First-principles data

[BLYP] Mg2AgInSe4(0 1 0) surface (Cm), 10.6 Å thick layer (remark: doubtful: it includes the strain energy of another functional's geometry): γ_surf = 0.29 J/m2
[DFT (PBEsol)] MoSn5(1 0 0) surface (I4/mcm), 7.1 Å thick layer: γ_surf = 0.84 J/m2
[hybrid DFT (HSE06)] Nb2RhAu2(0 0 1) surface (Immm), 14.3 Å thick layer (remark: doubtful: it includes the strain energy of another functional's geometry): γ_surf = 1.69 J/m2
[GAM] Au2Ag8Zn(1 1 0) surface (C2/m), 7.8 Å thick layer (remark: doubtful: it includes the strain energy of another functional's geometry): γ_surf = 0.77 J/m2
[r2SCAN+rVV10] Rb2MgHF3(1 0 0) surface (Immm), 6.1 Å thick layer: γ_surf = 0.51 J/m2
[r2SCAN+SOC] PdAu2Sn2Sb2(1 1 0) surface (C2/m), 11.9 Å thick layer (remark: doubtful: it includes the strain energy of another functional's geometry): γ_surf = 0.67 J/m2
[DFT (PBEsol)] ScZrZn2 (Fm-3m), (110) surface, 4.7 Å film: γ_surf = 1.51 J/m2
[DFT (r2SCAN)] Ni2AuAgSn4(0 1 0) surface (C2/m), 8.2 Å thick layer: γ_surf = 1.03 J/m2